When SrLaAuSTe2 (space group #63) is calculated with SevenNet-l3i5 (machine-learned potential) (remark: without LO-TO splitting), the maximum zone-center phonon frequency (no LO-TO splitting) is 211 cm⁻¹.
We ran GGA-PBEsol on Ag7Cu3 (space group #123) (remark: without LO-TO splitting) and found that its maximum zone-center phonon frequency (no LO-TO splitting) is 229 cm⁻¹.
When CsSrBi (space group P4/nmm) is calculated with MACE-MPA-0+D3(BJ) (machine-learned potential) (remark: without LO-TO splitting), the maximum zone-center phonon frequency (no LO-TO splitting) is 114 cm⁻¹.
When Nb4VGa3 (space group #140) is calculated with GGA-PBEsol (remark: without LO-TO splitting), the maximum zone-center phonon frequency (no LO-TO splitting) is 322 cm⁻¹.
When Hf6CoPd2 (space group #38) is calculated with GGA-PBEsol (remark: without LO-TO splitting), the maximum zone-center phonon frequency (no LO-TO splitting) is 233 cm⁻¹.
When Ti4BiN2S (space group #187) is calculated with PET-OMAD-S (machine-learned potential) (remark: without LO-TO splitting), the maximum zone-center phonon frequency (no LO-TO splitting) is 546 cm⁻¹.
We ran PET-OMat-S (machine-learned potential) on LaYCu2Si2 (space group #164) (remark: without LO-TO splitting) and found that its maximum zone-center phonon frequency (no LO-TO splitting) is 300 cm⁻¹.
When TiAl12 (space group #204) is calculated with GGA-PBEsol (remark: without LO-TO splitting), the maximum zone-center phonon frequency (no LO-TO splitting) is 323 cm⁻¹.
We ran GGA-PBEsol on La3CuO6 (space group #10) (remark: without LO-TO splitting) and found that its maximum zone-center phonon frequency (no LO-TO splitting) is 602 cm⁻¹.
When KAlTi2O6 (space group #15) is calculated with MACE-MPA-0 (machine-learned potential) (remark: without LO-TO splitting), the maximum zone-center phonon frequency (no LO-TO splitting) is 898 cm⁻¹.
We ran SevenNet-l3i5 (machine-learned potential) on MgMo4Ir5 (space group P4/mmm) (remark: without LO-TO splitting) and found that its maximum zone-center phonon frequency (no LO-TO splitting) is 268 cm⁻¹.
When InAl3AsSb3 (space group Cm) is calculated with GGA-PBEsol (remark: without LO-TO splitting), the maximum zone-center phonon frequency (no LO-TO splitting) is 343 cm⁻¹.